Computed values

## zincblende gallium monoarsenide (F-43m), boron-vacancy pair (B_Ga–V_As), q = +3, C3v
r2SCAN results
B–As separation averaged over 3 neighbours of the defect's boron atom (64-site supercell, single-k-point sampling): 2.055 Å
net μ_spin: 0 Bohr magnetons